First-principles data

At the DFT (PBEsol) level, Pt6Mn5Al [C2/m] (remark: not the ground state) shows a density of 14.17 g/cm³, a mean distance to the nearest neighbour of 2.626 Å, a lattice constant a of 9.103 Å, a lattice constant b of 5.571 Å, a lattice constant c of 8.068 Å and a β of the conventional cell of 122.5 °.
According to vdW-DF3-opt1, ZnCu3S4 [P-43m, no. 215] has a volume of 18 Å³ per atom.
According to DFT (r2SCAN), Mg3TiRh4 [P4/mmm, no. 123] (uniaxially strained by +3.6% along [001]) has a density of states within about 0.2 eV of the Fermi level of 0.366 states/eV per atom and a uniaxial stress, positive in tension of 5.353 GPa.
Experimentally, unstrained Kr (solid, Fm-3m) has a band gap of 11.6 eV (single crystal). At the ωB97X level, Kr [P63/mmc, no. 194] (ε = +2% along [1-100], all other strain components zero) shows a computed band gap of 12.9 eV.
At the DFT (PBEsol) level, Li3NpS4 [Pmmm, no. 47] shows a volume of 18 Å³ per atom.
At the DFT (r2SCAN) level, VFeCoGa [P4222] (remark: doubtful: the cells may be in different spin or electronic states, so their differences needn't come from the stated change) shows a magnetic moment of 0.5 μB per atom.
According to DFT-LDA, FePt4PdAs [P4/mmm, no. 123] has a density of states within about 0.4 eV of the Fermi level of 0.582 states/eV per atom and a largest spin moment on one atom of 3.361 μB.
At the MS-PBEl level, Si2H2Cl4 [P21/c, no. 14] (uniaxially strained by +1% along [001]) shows a computed band gap of 5.2 eV.
According to SOGGA, VCu3 [Pm-3m] has a bulk modulus of 157 GPa.
At the hybrid DFT (HSE06) level, Nb5MnAu4 [P4/mmm, no. 123] shows a density of states within about 0.2 eV of the Fermi level of 0.566 states/eV per atom.
According to DFT-LDA, Al2Mo2AgCu3 [P4mm] has a computed band gap of 0.0 eV.
According to rev-vdW-DF2, Zr4S2Se5Te [P3m1] (+1.5% biaxial strain in the (0001) plane, other dimensions held) has an energy relative to the unstrained cell of 3.801 meV/atom and a mean in-plane stress, positive in tension of 1.719 GPa.
At the DFT (PBEsol) level, β-cristobalite SiO2 [I-42d] (+6.75% shear strain between [100] and [001]) (remark: doubtful) shows a hole mass (harmonic mean over directions) of 2.283 m_e.
According to vdW-DF2, SrCuMnGe2 [C2, no. 5] (remark: not the ground state; doubtful: it includes the strain energy of another functional's geometry) has a formation energy of -0.2 eV per atom.
According to DFT (r2SCAN), TiCo2NiSi5 [P3m1] has a computed band gap of 0.0 eV.
At the DFT-LDA level, SrCd2As2 [P-3m1, no. 164] shows a computed band gap of 0.3 eV.